bixbyite In2O3 (Ia-3), Ag substituting for In, charge +1, spin 1/2, on the In site with 6 O at a mean 2.18 Å, about Ci symmetry, nucleus: In with 6 O at 2.11 to 2.22 Å, 3.84 Å from the atom with the most spin, mean of 2 alike by r²SCAN on HSE06 geometries (remark: the isotropic part lacks core polarization) → isotropic hyperfine coupling constant a_iso for ¹¹⁵In -6.31 MHz, b(¹¹⁵In) (A∥ = a + 2b) 0.66 MHz
InGaZnO4 (P2/m), Mg on Zn's site next to W on In's site, Ga and Zn ordered in rows, charge +1, spin 1, on the In site with 6 O at a mean 2.19 Å, about C1 symmetry, nucleus: In with 6 O at 2.14 to 2.24 Å, 3.34 Å from the atom with the most spin, mean of 2 alike by DD-PBE0 on HSE06 geometries (remark: sensitive to the k-mesh; the isotropic part lacks core polarization) → isotropic hyperfine coupling constant a_iso for ¹¹⁵In 234 MHz, b(¹¹⁵In) (A∥ = a + 2b) 2.67 MHz
InP, O–Si complex (O(P)–Si(In)), charge +1, spin 1/2, about Cs symmetry, nucleus: In with 3 P at 2.54 to 2.56 Å, with the most spin, mean of 2 alike by DD-PBE0 on HSE06 geometries (remark: this charge is never the stable one; the isotropic part lacks core polarization) → isotropic hyperfine coupling constant a_iso for ¹¹⁵In 859 MHz, b(¹¹⁵In) (A∥ = a + 2b) 65.3 MHz